First-principles data

Formula & Space group & System & Functional & Result \\
\hline
InZn₂Mg₅ & Fmmm & neutral Mg self-interstitial, 32 atoms per supercell & r²SCAN & density of states N(E) averaged over approximately E_F ± 0.4 eV 0.361 states/eV per atom \\
Ir2CoPtGe4Si4 & P2/m & - & r²SCAN & density of states N(E) averaged over approximately E_F ± 0.4 eV 0.282 states/eV per atom; E_mix (ref. IrPtGe₂Si₂ and IrCoGe₂Si₂, both R-3m) 4.369 meV/atom \\
TaTiNb22 & C2/m & - & PBEsol & density of states N(E) averaged over approximately E_F ± 0.4 eV 1.409 states/eV per atom; G_Hill 31.84 GPa; E_VRH 90.21 GPa; maximum phonon frequency at Γ (simulation cell) 220.0 cm-1; E_mix (ref. TiNb₁₁ and TaNb₁₁, both Cmmm) -0.408 meV/atom; isotropic Poisson ratio (VRH) 0.417 \\
Al₃CoTi₄ & Cm & substitutional Ir impurity at the Co site, 1/5 substitution & HSE06 & density of states N(E) averaged over approximately E_F ± 0.4 eV 0.548 states/eV per atom \\
GaCu₂Hf₂ & P4/mbm & neutral missing Cu atom, 30 atoms per supercell & r²SCAN & density of states N(E) averaged over approximately E_F ± 0.4 eV 0.584 states/eV per atom \\
TaW3S3Se5 & P3m1 & - & HSE06+D3(BJ) & density of states N(E) averaged over approximately E_F ± 0.4 eV 0.149 states/eV per atom \\
Co₃SrGe₂ & P6/mmm & substitutional As impurity at the Ge site, 1/12 substitution & LDA & density of states N(E) averaged over approximately E_F ± 0.4 eV 0.982 states/eV per atom \\
Pt₄La₃ & R-3 & - & SOGGA & density of states N(E) averaged over approximately E_F ± 0.4 eV 0.499 states/eV per atom \\
Sn₃Pd₁₂Ta & P4/mmm & substitutional Sb impurity at the Sn site (site 2 of 2), 1/6 substitution & r²SCAN+SOC & density of states N(E) averaged over approximately E_F ± 0.4 eV 0.333 states/eV per atom \\
Rh₄MgSr₂Ge₃ & C222 & substitutional Bi impurity at the Ge site (4-fold site), 1/9 substitution & PBEsol & density of states N(E) averaged over approximately E_F ± 0.4 eV 0.441 states/eV per atom \\
NiCuTi₄ & P4/mmm & - & r²SCAN & density of states N(E) averaged over approximately E_F ± 0.4 eV 0.725 states/eV per atom; G_Hill 61.09 GPa; E_VRH 160.2 GPa; C11 235.0 GPa; C12 77.29 GPa; C13 120.0 GPa \\
CuNi₃Hf₄ & Pm & - & LDA & density of states N(E) averaged over approximately E_F ± 0.4 eV 0.749 states/eV per atom \\
Al₄Mo₂Sc & I4/mmm & neutral C in an interstitial position, 28 atoms per supercell & r²SCAN & density of states N(E) averaged over approximately E_F ± 0.4 eV 0.414 states/eV per atom \\
L12 Rh₃V & - & substitutional Sb impurity at the vanadium site, 1/8 substitution & r²SCAN & density of states N(E) averaged over approximately E_F ± 0.4 eV 0.680 states/eV per atom \\
AgAuMg₂ & P4/mmm & substitutional Ca impurity at the Mg site, 1/16 substitution & HSE06 & density of states N(E) averaged over approximately E_F ± 0.4 eV 0.260 states/eV per atom \\
NiMnSTe & R3m & - & rVV10 & density of states N(E) averaged over approximately E_F ± 0.4 eV 0.585 states/eV per atom; spin polarization near the Fermi level 30.96 %; maximum spin magnetic moment on a single atom 3.557 μ_B \\